formula & symmetry & theory & direction-averaged hole mass m$_h$ (harmonic mean) [m_e] \\
\hline
RbScSe$_2$ & P$\bar{3}$m1 & r²SCAN & 0.418 \\